adsorbate-free β-Ga2O3(010), surface Ga atom (bonded to 4 O, and to Cl of the adsorbate; 0.3 Å below the adsorbate-free surface's top heavy atom) beside intact adsorbed MoO2Cl2, adsorbed at an areal density of 0.73/nm²; HSE06 ΔSCF on r2SCAN+rVV10 geometries (remark: its lab check passed, but had no case like this; the surface is metastable, as it has a lower form; its calibration, in a metal, may not carry over; at best metastable, as a reacted form is lower); Ga 2p3/2 core ionization energy (relative to the vacuum level of the surface with no adsorbate, calibrated using one experimental peak) 1123.20 eV